DFT results

With a search for surface states (r2SCAN), we obtain for Cd2Si2AsP3 [C2] (remark: may differ on a face or cut of like energy) a calculated extension of empty surface states into the gap from the conduction band edge of 0.39 eV, a calculated in-gap extent of occupied surface states above the bulk VBM of 0.00 eV and a calculated total in-gap energy width of surface states of 0.39 eV. With a search for surface states (r2SCAN+rVV10), we obtain for Ag2ZnGeTe4 [I-4] (remark: a learned potential puts a cut that couldn't be used 0.11 J/m² lower; a narrow gap among heavy atoms, without spin-orbit coupling) a calculated extension of empty surface states into the gap from the conduction band edge of 0.00 eV, a calculated in-gap extent of occupied surface states above the bulk VBM of 0.00 eV and a calculated total in-gap energy width of surface states of 0.00 eV.